DFT results

Calculations on a (110) film of Mg3Zn2In (about 9 Å thick (on the ordered crystal's own axes), with Ca for the outermost Mg) with HSE06 yield a vacuum work function of 3.12 eV.
With LDA, we obtain for a (11-20) slab of BaMnP2S8 in P-3, No. 147 (8.7 Å thick) a vacuum work function of 5.84 eV.